{"formula": "Sn2GeSiO8", "sg": "Imm2, no. 44", "xc": "GGA-PBE", "lattice parameter along the a axis [Å]": 6.523, "unit-cell edge length b [Å]": 6.558, "c-axis lattice parameter [Å]": 6.044, "D_calc [g/cm3]": 5.987, "⟨dNN⟩ [Å]": 1.876, "distance from silicon to the closest atom in its first coordination shell [Å]": 1.773}
{"formula": "TiHf3N4", "sg": "Pmm2, no. 25", "case": "uniaxial strain ∥ [001]: -2.25%", "xc": "vdW-DF", "density of electronic states g(E) within roughly 0.2 eV on either side of the Fermi level [states/eV per atom]": 0.296}
{"formula": "1T-MnLi2O2", "case": "uniaxial strain ∥ [0001]: +1%", "xc": "GGA-PBEsol", "largest atomic spin magnetic moment [Bohr magnetons]": 4.419, "strain energy per atom [meV atom⁻¹]": 0.294, "uniaxial stress (tension positive) [GPa]": 1.401}
{"formula": "hafnium germanate", "sg": "Pmmm, no. 47", "xc": "GGA-PBE", "hole eff. mass (directional harmonic avg.) [m_e]": 2.028, "Hill-averaged shear modulus GH [GPa]": 102.0, "VRH-averaged elastic modulus E [GPa]": 261.3, "Hill-averaged Poisson ratio": 0.281, "vL (polycrystal) [km/s]": 6.616}
{"formula": "Pb3BiK2", "sg": "R-3m, no. 166", "xc": "SevenNet-l3i5 (machine-learned potential)", "V/N [A^3/atom]": 36.9}
{"formula": "NbZr2N3", "sg": "P-3m1, no. 164", "xc": "GGA-PBEsol", "lattice parameter along the a axis [Å]": 3.177, "c-axis lattice parameter [Å]": 7.734, "D_calc [g/cm3]": 7.797, "⟨dNN⟩ [Å]": 2.233}
{"formula": "Ca2Sr2As2O", "sg": "Cmm2, no. 35", "case": "+1% (100) biaxial strain", "xc": "rev-vdW-DF2", "computed energy gap [eV]": 1.19}
{"formula": "Ni3PdFe2Mn2", "sg": "Pmmm, no. 47", "xc": "r²SCAN", "remark": "doubtful: it includes the strain energy of another functional's geometry", "formation energy from the elements [eV per atom]": -0.14}
{"formula": "TaRuRhCo", "sg": "Pmmm", "case": "-1.5% uniaxial strain along [010]", "xc": "GGA-PBE", "density of electronic states g(E) within roughly 0.2 eV on either side of the Fermi level [states/eV per atom]": 0.872, "Fermi-surface average of vF [10⁵ m/s]": 3.907}
{"formula": "Pd2LaSb2", "sg": "P4/nmm, no. 129", "case": "+0.5% (100) biaxial strain", "xc": "optB88-vdW", "V/N [A^3/atom]": 24.1}
{"formula": "GeBi2S4", "case": "two-dimensional crystal", "xc": "r²SCAN", "remark": "doubtful", "electron affinity χ [eV]": 6.10}
{"formula": "boron nitride", "sg": "F-43m, no. 216", "case": "pressure: 3 GPa", "xc": "GGA-PBE", "lattice parameter along the a axis [Å]": 3.616, "D_calc [g/cm3]": 3.486, "⟨dNN⟩ [Å]": 1.566, "distance from nitrogen to the closest atom in its first coordination shell [Å]": 1.566, "maximum first-shell N–neighbour separation r_max [Å]": 1.566, "volume change [%]": -0.790, "expt.": "BN (cubic, F-43m) at ambient pressure: density 3.48 g/cm³ (theoretical full density); BN (zincblende, F-43m) at ambient pressure: a = 3.62 Å (298 K)"}
{"formula": "Al3Hf3C5", "sg": "P63/mmc, no. 194", "case": "-1% (0001) biaxial strain", "xc": "r²SCAN", "out-of-plane strain normal to (0001) [%]": 0.478}
{"formula": "beta-brass (ZnCu)", "sg": "Pm-3m", "xc": "GGA-PBE", "density of electronic states g(E) within roughly 0.2 eV on either side of the Fermi level [states/eV per atom]": 0.252, "Fermi-surface average of vF [10⁵ m/s]": 12.81}
{"formula": "TiHfCaBaO6", "sg": "I-4, no. 82", "case": "-3% (001) biaxial strain", "xc": "DFT-LDA", "out-of-plane strain normal to (001) [%]": 2.214}
{"formula": "Sr4Bi2O", "sg": "I4/mmm", "xc": "DFT-LDA", "C33 [GPa]": 85.93, "C44 [GPa]": 22.69, "Hill-averaged Poisson ratio": 0.241, "vL (polycrystal) [km/s]": 3.752, "isotropic aggregate VS [km/s]": 2.191, "θD^el [K]": 233.9}